Simulation summary

formula; system; functional; remark; result
wurtzite Al0.75Sc0.25N with Ca on 2.08% of the cation sites and Si on 2.08% of the cation sites; stress-free, one quasi-random Al34Sc12SiCaN48 cell, single domain; PBEsol; the same calculation in r2SCAN+rVV10 missed its lab check; "piezoelectric modulus d33 17.1 pm/V; piezoelectric modulus d31 -6.4 pm/V; piezoelectric modulus d15 -3.3 pm/V; thin-film piezoelectric coefficient d33,f along c, substrate-clamped 9.94 pm/V"
Ga,V-codoped polar orthorhombic Hf0.5Zr0.5O2 (Pca2₁) with 9.38% Ga and 9.38% V on the cation sites; zero external stress, one Hf13Zr13Ga3V3O64 SQS supercell, one domain, index 1 for the long axis and 3 for the polar axis, pointing along P relative to fluorite; LDA; not checked against measurements; "piezoelectric modulus d33 -4.2 pm/V; piezoelectric modulus d31 -2.3 pm/V; piezoelectric modulus d32 -4.2 pm/V; piezoelectric modulus d15 -0.2 pm/V; piezoelectric modulus d24 11.0 pm/V; thin-film piezoelectric coefficient d33,f along c, substrate-clamped -5.74 pm/V"
polar orthorhombic (Pca21) Hf0.5Zr0.5O2 with La on 3.12% of the cation sites, Gd on 3.12% of the cation sites and compensating vacancies on 1.56% of the O sites; stress-free, one quasi-random Hf15Zr15LaGdO63 cell, single domain, axis 1 the long one and 3 along the polarization as counted from fluorite; HSE06; not checked against measurements; "piezoelectric modulus d33 -1.9 pm/V; piezoelectric modulus d31 -3.5 pm/V; piezoelectric modulus d32 -2.5 pm/V; piezoelectric modulus d15 -3.7 pm/V; piezoelectric modulus d24 6.3 pm/V; thin-film piezoelectric coefficient d33,f along c, substrate-clamped -3.67 pm/V"
ZrO2 with molybdenum on 6.25% of its cation sites and charge-compensating vacancies on 3.12% of its cation sites, in the polar orthorhombic Pca2_1 phase; zero external stress, one Zr29Mo2O64 SQS supercell, one domain, index 1 for the long axis and 3 for the polar axis, pointing along P relative to fluorite; PBEsol; not checked against measurements; "piezoelectric modulus d33 -3.1 pm/V; piezoelectric modulus d31 -8.2 pm/V; piezoelectric modulus d32 -2.8 pm/V; piezoelectric modulus d15 -5.6 pm/V; piezoelectric modulus d24 8.9 pm/V; thin-film piezoelectric coefficient d33,f along c, substrate-clamped -6.12 pm/V"
Hf0.25Zr0.75O2:Ba (Pca2₁, 6.25% cation-site substitution, 3.12% of O sites vacant for charge balance); zero external stress, one Zr23Hf7Ba2O62 SQS supercell, one domain, index 1 for the long axis and 3 for the polar axis, pointing along P relative to fluorite; LDA; not checked against measurements; "piezoelectric modulus d33 -4.3 pm/V; piezoelectric modulus d31 0.1 pm/V; piezoelectric modulus d32 -5.0 pm/V; piezoelectric modulus d15 -2.6 pm/V; piezoelectric modulus d24 6.3 pm/V; thin-film piezoelectric coefficient d33,f along c, substrate-clamped -5.85 pm/V"
wurtzite-type AlN doped with hafnium on 8.33% of the cation sites and carbon on 8.33% of the anion sites; stress-free, Al44Hf4C4N44 SQS supercell, one configuration, monodomain; r2SCAN+rVV10; this method missed its lab check; "piezoelectric modulus d33 8.3 pm/V; piezoelectric modulus d31 -3.1 pm/V; piezoelectric modulus d15 -2.0 pm/V; thin-film piezoelectric coefficient d33,f along c, substrate-clamped 6.36 pm/V"
wurtzite AlN with Mg on 12.5% of the cation sites and compensating vacancies on 4.17% of the N sites; stress-free, one quasi-random Al42Mg6N46 cell, single domain; LDA; the same calculation in r2SCAN+rVV10 missed its lab check; "piezoelectric modulus d33 9.1 pm/V; piezoelectric modulus d31 -3.5 pm/V; piezoelectric modulus d15 -4.1 pm/V; thin-film piezoelectric coefficient d33,f along c, substrate-clamped 6.42 pm/V"
wurtzite AlN with Sc on 50% of the cation sites, with the dopants filling adjacent basal planes in turn; stress-free, Al24Sc24N48 cell, single domain; PBEsol; -; "piezoelectric modulus d33 21.2 pm/V; piezoelectric modulus d31 -8.7 pm/V; piezoelectric modulus d15 -4.7 pm/V; thin-film piezoelectric coefficient d33,f along c, substrate-clamped 9.69 pm/V"
wurtzite Al0.67Sc0.33N with In on 8.33% of the cation sites; stress-free, one quasi-random Al28Sc16In4N48 cell, single domain; HSE06; the same calculation in r2SCAN+rVV10 missed its lab check; "piezoelectric modulus d33 20.1 pm/V; piezoelectric modulus d31 -7.4 pm/V; piezoelectric modulus d15 -2.7 pm/V; thin-film piezoelectric coefficient d33,f along c, substrate-clamped 11.01 pm/V"
wz-AlN:Ca,Sn with 4.17% Ca and 4.17% Sn as percentages of all cation sites; stress-free, Al44Ca2Sn2N48 SQS supercell, one configuration, monodomain; r2SCAN+rVV10; this method missed its lab check; "piezoelectric modulus d33 6.1 pm/V; piezoelectric modulus d31 -2.5 pm/V; piezoelectric modulus d15 -3.2 pm/V; thin-film piezoelectric coefficient d33,f along c, substrate-clamped 4.47 pm/V"
ZnS (wurtzite), Cd content 25% of cation sites; stress-free, Zn36Cd12S48 SQS supercell, one configuration, monodomain; HSE06; not checked against measurements; "piezoelectric modulus d33 3.0 pm/V; piezoelectric modulus d31 -1.7 pm/V; piezoelectric modulus d15 -4.7 pm/V; thin-film piezoelectric coefficient d33,f along c, substrate-clamped 1.82 pm/V"
AlN (wurtzite), Lu content 8.33% of cation sites; stress-free, Al44Lu4N48 SQS supercell, one configuration, monodomain; HSE06; the same calculation in r2SCAN+rVV10 missed its lab check; "piezoelectric modulus d33 7.5 pm/V; piezoelectric modulus d31 -3.0 pm/V; piezoelectric modulus d15 -2.8 pm/V; thin-film piezoelectric coefficient d33,f along c, substrate-clamped 5.32 pm/V"
ZnO (wurtzite), Ca content 33.3% of cation sites; stress-free, Zn32Ca16O48 SQS supercell, one configuration, monodomain; r2SCAN+rVV10; this method missed its lab check; "piezoelectric modulus d33 50.5 pm/V; piezoelectric modulus d31 -20.9 pm/V; piezoelectric modulus d15 -12.2 pm/V; thin-film piezoelectric coefficient d33,f along c, substrate-clamped 15.60 pm/V"
AlN (wurtzite), Sc content 41.7% of cation sites; stress-free, Al28Sc20N48 SQS supercell, one configuration, monodomain; LDA; "uncertain, as one strain is very soft; functionals disagree widely"; piezoelectric modulus d33 96.4 pm/V
polar orthorhombic (Pca21) Hf0.5Zr0.5O2 with Y on 12.5% of the cation sites and W on 6.25% of the cation sites; stress-free, one quasi-random Hf13Zr13Y4W2O64 cell, single domain, axis 1 the long one and 3 along the polarization as counted from fluorite; r2SCAN+rVV10; not checked against measurements; "piezoelectric modulus d33 -3.1 pm/V; piezoelectric modulus d31 -4.5 pm/V; piezoelectric modulus d32 -2.3 pm/V; piezoelectric modulus d15 -3.9 pm/V; piezoelectric modulus d24 7.6 pm/V; thin-film piezoelectric coefficient d33,f along c, substrate-clamped -5.07 pm/V"
polar orthorhombic (Pca21) HfO2 with Sr on 3.12% of the cation sites and compensating vacancies on 1.56% of the O sites; stress-free, one quasi-random Hf31SrO63 cell, single domain, axis 1 the long one and 3 along the polarization as counted from fluorite; PBEsol; not checked against measurements; "piezoelectric modulus d33 -2.0 pm/V; piezoelectric modulus d31 -2.3 pm/V; piezoelectric modulus d32 -2.4 pm/V; piezoelectric modulus d15 -2.8 pm/V; piezoelectric modulus d24 6.8 pm/V; thin-film piezoelectric coefficient d33,f along c, substrate-clamped -3.55 pm/V"
wurtzite AlN with Mg on 12.5% of the cation sites and Zr on 12.5% of the cation sites, with the dopants filling adjacent basal planes in turn; stress-free, Al36Mg6Zr6N48 cell, single domain; LDA; the same calculation in r2SCAN+rVV10 missed its lab check; "piezoelectric modulus d33 7.2 pm/V; piezoelectric modulus d31 -3.0 pm/V; piezoelectric modulus d15 -7.2 pm/V; thin-film piezoelectric coefficient d33,f along c, substrate-clamped 4.80 pm/V"
polar orthorhombic (Pca21) HfO2 with Pb on 6.25% of the cation sites and compensating vacancies on 3.12% of the O sites; stress-free, one quasi-random Hf30Pb2O62 cell, single domain, axis 1 the long one and 3 along the polarization as counted from fluorite; HSE06; not checked against measurements; "piezoelectric modulus d33 -1.3 pm/V; piezoelectric modulus d31 -4.5 pm/V; piezoelectric modulus d32 -2.5 pm/V; piezoelectric modulus d15 -4.2 pm/V; piezoelectric modulus d24 4.9 pm/V; thin-film piezoelectric coefficient d33,f along c, substrate-clamped -3.24 pm/V"
AlN (wurtzite), In content 50% of cation sites; stress-free, Al24In24N48 SQS supercell, one configuration, monodomain; r2SCAN; the same calculation in r2SCAN+rVV10 missed its lab check; "piezoelectric modulus d33 6.1 pm/V; piezoelectric modulus d31 -2.8 pm/V; piezoelectric modulus d15 -4.9 pm/V; thin-film piezoelectric coefficient d33,f along c, substrate-clamped 4.23 pm/V"
polar orthorhombic (Pca21) ZrO2 with N on 1.56% of the anion sites and F on 1.56% of the anion sites; at zero stress, Zr32O62NF supercell without domain walls, tensor axes: 1 long axis, 3 along P (P = 0 in fluorite); HSE06; not checked against measurements; "piezoelectric modulus d33 -1.3 pm/V; piezoelectric modulus d31 -4.1 pm/V; piezoelectric modulus d32 -2.5 pm/V; piezoelectric modulus d15 -4.0 pm/V; piezoelectric modulus d24 6.9 pm/V; thin-film piezoelectric coefficient d33,f along c, substrate-clamped -3.17 pm/V"
GaN (wurtzite), Dy content 4.17% of cation sites; stress-free, Ga46Dy2N48 SQS supercell, one configuration, monodomain; PBEsol; the same calculation in r2SCAN+rVV10 missed its lab check; "piezoelectric modulus d33 3.4 pm/V; piezoelectric modulus d31 -1.7 pm/V; piezoelectric modulus d15 -3.6 pm/V; thin-film piezoelectric coefficient d33,f along c, substrate-clamped 2.42 pm/V"
ZnO (wurtzite), Cd content 16.7% of cation sites; stress-free, Zn40Cd8O48 SQS supercell, one configuration, monodomain; r2SCAN+rVV10; this method missed its lab check; "piezoelectric modulus d33 16.5 pm/V; piezoelectric modulus d31 -8.0 pm/V; piezoelectric modulus d15 -16.9 pm/V; thin-film piezoelectric coefficient d33,f along c, substrate-clamped 7.16 pm/V"
wurtzite ZnO with Se on 8.33% of the anion sites; stress-free, Zn48O44Se4 cell, single domain; PBEsol; the same calculation in r2SCAN+rVV10 missed its lab check; "piezoelectric modulus d33 11.4 pm/V; piezoelectric modulus d31 -5.8 pm/V; piezoelectric modulus d15 -13.2 pm/V; thin-film piezoelectric coefficient d33,f along c, substrate-clamped 5.87 pm/V"
w-GaN with 18.8% Ti and 6.25% compensating vacancies on the cation sublattice; stress-free, Ga36Ti9N48 SQS supercell, one configuration, monodomain; r2SCAN+rVV10; this method missed its lab check; "piezoelectric modulus d33 4.9 pm/V; piezoelectric modulus d31 -1.9 pm/V; piezoelectric modulus d15 -2.2 pm/V; thin-film piezoelectric coefficient d33,f along c, substrate-clamped 3.64 pm/V"
wurtzite-type GaN doped with zinc on 4.17% of the cation sites and oxygen on 4.17% of the anion sites; stress-free, Ga46Zn2N46O2 SQS supercell, one configuration, monodomain; r2SCAN+rVV10; this method missed its lab check; "piezoelectric modulus d33 2.8 pm/V; piezoelectric modulus d31 -1.5 pm/V; piezoelectric modulus d15 -3.4 pm/V; thin-film piezoelectric coefficient d33,f along c, substrate-clamped 2.06 pm/V"
wz-Al0.67Sc0.33N:Mg,Si with 4.17% Mg and 4.17% Si as percentages of all cation sites; stress-free, Al28Sc16Si2Mg2N48 SQS supercell, one configuration, monodomain; r2SCAN+rVV10; this method missed its lab check; "piezoelectric modulus d33 22.8 pm/V; piezoelectric modulus d31 -8.3 pm/V; piezoelectric modulus d15 -2.6 pm/V; thin-film piezoelectric coefficient d33,f along c, substrate-clamped 12.09 pm/V"
wurtzite GaN with Mg on 12.5% of the cation sites and Zr on 12.5% of the cation sites; stress-free, one quasi-random Ga36Mg6Zr6N48 cell, single domain; LDA; the same calculation in r2SCAN+rVV10 missed its lab check; "piezoelectric modulus d33 10.8 pm/V; piezoelectric modulus d31 -4.2 pm/V; piezoelectric modulus d15 -3.8 pm/V; thin-film piezoelectric coefficient d33,f along c, substrate-clamped 7.08 pm/V"
wz-AlN:Ca,Ti with 4.17% Ca and 4.17% Ti as percentages of all cation sites; stress-free, Al44Ca2Ti2N48 SQS supercell, one configuration, monodomain; r2SCAN+rVV10; this method missed its lab check; "piezoelectric modulus d33 6.6 pm/V; piezoelectric modulus d31 -2.6 pm/V; piezoelectric modulus d15 -2.8 pm/V; thin-film piezoelectric coefficient d33,f along c, substrate-clamped 4.84 pm/V"
wurtzite AlN with 8.33% In on the cation sublattice, the In atoms occupying only every other basal plane; variable-cell relaxation to zero stress, Al44In4N48 supercell, single-domain state; r2SCAN+rVV10; this method missed its lab check; "piezoelectric modulus d33 5.0 pm/V; piezoelectric modulus d31 -2.2 pm/V; piezoelectric modulus d15 -3.0 pm/V; thin-film piezoelectric coefficient d33,f along c, substrate-clamped 3.80 pm/V"
w-GaN with 12.5% Zr and 4.17% compensating vacancies on the cation sublattice; stress-free, Ga40Zr6N48 SQS supercell, one configuration, monodomain; r2SCAN+rVV10; this method missed its lab check; "piezoelectric modulus d33 7.5 pm/V; piezoelectric modulus d31 -2.7 pm/V; piezoelectric modulus d15 -3.2 pm/V; thin-film piezoelectric coefficient d33,f along c, substrate-clamped 5.54 pm/V"
wurtzite AlN with Mg on 8.33% of the cation sites and O on 8.33% of the anion sites; stress-free, one quasi-random Al44Mg4N44O4 cell, single domain; HSE06; the same calculation in r2SCAN+rVV10 missed its lab check; "piezoelectric modulus d33 6.3 pm/V; piezoelectric modulus d31 -2.6 pm/V; piezoelectric modulus d15 -2.9 pm/V; thin-film piezoelectric coefficient d33,f along c, substrate-clamped 4.66 pm/V"
AlN (wurtzite), Sb content 16.7% of cation sites; stress-free, Al40Sb8N48 SQS supercell, one configuration, monodomain; LDA; "the same calculation in r2SCAN+rVV10 missed its lab check; the gap is narrow, which makes responses unsure"; "piezoelectric modulus d33 4.2 pm/V; piezoelectric modulus d31 -1.6 pm/V; piezoelectric modulus d15 -2.6 pm/V; thin-film piezoelectric coefficient d33,f along c, substrate-clamped 3.20 pm/V"